Computed values

O_i point defect near the interface of a-ZrO2 on a-Al2O3, 4.3 Å inward from interface 1 in amorphous ZrO2, bonded to 1 O + 2 Zr at q = +2 and to 3 Zr at q = -2 by HISS (remark: one site in one model; a metastable level in HSE06; includes a wider rearrangement of the stack; the defect moves or rebonds away from this site; its depth differs with its charge; the same calculation in HSE06 missed its lab check) => transition level above valence band of amorphous ZrO2 (+2/+1) 1.52 eV
oxygen-vacancy–hydrogen complex near the interface of an amorphous ZrO2 film on amorphous SiO2, 0.3 Å into the a-ZrO2 from interface 1 by TASK (remark: one site in one model; a metastable level in HSE06; the glass itself may hold the carrier; the same calculation in HSE06 missed its lab check) => transition level above valence band of amorphous ZrO2 (+1/0) 4.35 eV